Computed values

Task: estimate the r2SCAN+rVV10, averaged at 300 K result for NaBaSb [P-62m].
Answer: mean hole effective mass mh* 0.36 mₑ

Task: estimate the a calculation of effective masses (r2SCAN on HSE06's structure, without spin-orbit coupling) result for tetragonal TlSbS2 [P4122, No. 91].
Answer: mean hole effective mass mh* 0.80 mₑ, electron density-of-states effective mass 0.38 mₑ, m*e along the lightest axis 0.15 mₑ, effective electron mass mn* in the direction of largest mass 0.63 mₑ, CB to CB+1 separation ΔE at the CBM k-point 0.68 eV and hole density-of-states effective mass 0.83 mₑ